DFT results

At the PET-OMAD-S (machine-learned potential) level, La2AlSi2 [Immm] shows a bulk modulus of 68 GPa.
According to PET-OMAD-S (machine-learned potential), CsGeH3 [No. 160] has a bulk modulus of 10 GPa.
At the PBEsol level, BaZnGa3 [I-4m2] shows a bulk modulus of 55 GPa.
According to PBEsol, Ga2AlIn2N5 [No. 160] has a bulk modulus of 163 GPa.
According to PBEsol, BaHg [No. 221] has a bulk modulus of 29 GPa.
At the MEAM (force field) level, V5Ni [P2/m] shows a bulk modulus of 177 GPa.
At the PET-MAD-S 1.6 (machine-learned potential) level, FrKAg2Te2 [No. 164] shows a bulk modulus of 24 GPa.
According to rVV10, N2Se3O [No. 9] has a bulk modulus of 17 GPa.
At the MACE-MPA-0 (machine-learned potential) level, HfAg2Zn [No. 225] shows a bulk modulus of 107 GPa.
At the PET-OMat-S (machine-learned potential) level, CuZrSn [No. 186] shows a bulk modulus of 102 GPa.
According to PET-MAD-S 1.6 (machine-learned potential), Sr2Ca2AsS2Cl [No. 44] has a bulk modulus of 47 GPa.
According to SevenNet-l3i5 (machine-learned potential), BaZrAs2O8 [No. 164] has a bulk modulus of 56 GPa.
According to PBEsol, Gd3ScC [Pm-3m] has a bulk modulus of 60 GPa.
At the PBEsol level, GaPO2Se2 [No. 1] shows a bulk modulus of 23 GPa.
At the PBEsol level, InGaAlSb3 [No. 9] shows a bulk modulus of 49 GPa.
At the PBEsol level, Ta4CuGa [No. 97] shows a bulk modulus of 211 GPa.